{"compound": "orthorhombic ordered VS0.5Se1.5", "space_group": "Pmm2, orthorhombic", "system": "lattice parameters set to Mo2SSe3 values", "method": "HSE06+D3(BJ)", "net spin moment [Bohr magnetons per atom]": 0.33}
{"compound": "Mn6NiBi2", "space_group": "P-62m", "system": "-3% biaxial strain in the (10-10) plane, other dimensions held", "method": "r2SCAN meta-GGA", "net spin moment [Bohr magnetons per atom]": 0.05}
{"compound": "TiMnPdCd", "space_group": "Pmmm", "system": "+0.75% biaxial strain in the (010) plane", "method": "r2SCAN meta-GGA", "remark": "doubtful", "net spin moment [Bohr magnetons per atom]": 0.37}
{"compound": "tetragonal Ti2Ag3", "space_group": "I4/mmm, tetragonal", "system": "under 5 GPa", "method": "HSEsol", "net spin moment [Bohr magnetons per atom]": 0.44}
{"compound": "cubic VGaF3", "space_group": "Pm-3m, cubic", "system": "-2% isotropic strain within the (001) plane", "method": "DFT (PBEsol)", "net spin moment [Bohr magnetons per atom]": 0.00}
{"compound": "monoclinic Fe3Ir5", "space_group": "P2/m, monoclinic", "method": "r2SCAN meta-GGA", "net spin moment [Bohr magnetons per atom]": 0.00}
{"compound": "orthorhombic Fe3Ga", "space_group": "Immm, orthorhombic", "method": "r2SCAN meta-GGA", "net spin moment [Bohr magnetons per atom]": 1.91}
{"compound": "NpIr2", "space_group": "R-3m", "method": "r2SCAN meta-GGA", "net spin moment [Bohr magnetons per atom]": 0.00}